Simulation summary

When bismuth niobate (BiNbO₄) (#88) is calculated with DFT (r2SCAN) (remark: doubtful: two programs disagree under PBEsol), the E_f is -2.33 eV atom⁻¹. When Be₂CuGaTe₄ (#121) is calculated with DFT (LDA), the E_f is -0.29 eV atom⁻¹. When Al3Y3AgCuCd (P-6) is calculated with DFT-PBEsol, the E_f is -0.46 eV atom⁻¹. When Ag₂Ir₅ (#139) is calculated with DFT-PBEsol, the E_f is 0.13 eV atom⁻¹. We ran hybrid DFT (HSE06) on Na2O (R-3m) and found that its E_f is -1.11 eV atom⁻¹. In experiments on Na2O (Fm-3m), the formation enthalpy is -414.22 kJ/mol (298.15 K). We ran DFT (LDA) on K₃SeO₄F (#140) and found that its E_f is -1.85 eV atom⁻¹. When ordered HfS₁.₂₅Te₀.₇₅ (#156) is calculated with rev-vdW-DF2, the E_f is -1.36 eV atom⁻¹. We ran hybrid DFT (HSE06) on TiTa3 (Fm-3m) and found that its E_f is 0.07 eV atom⁻¹. We ran OFR2 on Rh₂CoAl₃ (#123) (remark: doubtful: it includes the strain energy of another functional's geometry) and found that its E_f is -0.91 eV atom⁻¹. We ran r²SCAN+SOC on SrCaAuN (Cmcm) (remark: doubtful: it includes the strain energy of another functional's geometry) and found that its E_f is -0.86 eV atom⁻¹. When ScCu₄P₂ (#136) is calculated with DFT (r2SCAN), the E_f is -0.54 eV atom⁻¹. When C₁₀H₁₂As₂ (#2) is calculated with PET-OMat-S+D3(BJ) (machine-learned potential), the E_f is 0.03 eV atom⁻¹. When Pb₃ZnSeTe₃ (#156) is calculated with PET-OMat-S (machine-learned potential), the E_f is -0.33 eV atom⁻¹. When Cs2PbF2Br4 (I4/mmm) is calculated with DFT (r2SCAN), the E_f is -1.80 eV atom⁻¹. When Y₃NiAl₃Ge₂ (#189) is calculated with BLYP (remark: doubtful: it includes the strain energy of another functional's geometry), the E_f is -0.72 eV atom⁻¹. We ran DFT (r2SCAN) on Co₃CuInBi (#156) (remark: doubtful: it includes the strain energy of another functional's geometry) and found that its E_f is 0.43 eV atom⁻¹. When Hg₃Be₂Se₄Te (#44) is calculated with hybrid DFT (HSE06), the E_f is -0.45 eV atom⁻¹. We ran DFT (r2SCAN) on Zn₅HgSe₆ (#1) and found that its E_f is -0.58 eV atom⁻¹. We ran MACE-MPA-0 (machine-learned potential) on Bi₂SbS₂ (#12) and found that its E_f is -0.20 eV atom⁻¹. We ran r²SCAN+rVV10 on MoZrVTe₆ (#8) and found that its E_f is -0.49 eV atom⁻¹. We ran AM05 on CsBrF₂ (#166) and found that its E_f is -1.80 eV atom⁻¹. We ran MACE-MPA-0 (machine-learned potential) on Cr₅Ru₃ (#65) and found that its E_f is 0.19 eV atom⁻¹. We ran SevenNet-l3i5 (machine-learned potential) on SrZnBiF (#129) and found that its E_f is -1.64 eV atom⁻¹. We ran DFT (r2SCAN) on TaNbNi₃ (#99) and found that its E_f is -0.24 eV atom⁻¹. When Ba3RuFe2O9 (P-3m1) is calculated with DFT-PBEsol, the E_f is -1.98 eV atom⁻¹. When Ca8Bi3AsO2 (Amm2) is calculated with MACE-MPA-0 (machine-learned potential), the E_f is -1.59 eV atom⁻¹. We ran DFT-PBEsol on Mn₄Fe₃Pd (#69) and found that its E_f is 0.21 eV atom⁻¹. We ran revTPSS on rock-salt SnS (Fm-3m) and found that its E_f is -0.47 eV atom⁻¹. Experiment gives SnS (Pnma) a formation enthalpy of -100 kJ/mol (298 K). When SnPo (F-43m) is calculated with r²SCAN+SOC, the E_f is 0.18 eV atom⁻¹. When Ca3Ag2Sn (P4/mmm) is calculated with hybrid DFT (HSE06), the E_f is -0.41 eV atom⁻¹. We ran MACE-MPA-0 (machine-learned potential) on TiPbC₂ (#156) (remark: doubtful: it includes the strain energy of another functional's geometry) and found that its E_f is 0.73 eV atom⁻¹. We ran DFT-PBEsol on Cr4Mg2CAs (P-3m1) and found that its E_f is 0.24 eV atom⁻¹.